{"compound": "InBNSb", "space_group": "Cm", "system": "at 1.5 GPa", "method": "r2SCAN+rVV10", "density of states within about 0.2 eV of the Fermi level [states/eV per atom]": 0.294, "mean Fermi velocity [10⁵ m/s]": 7.468}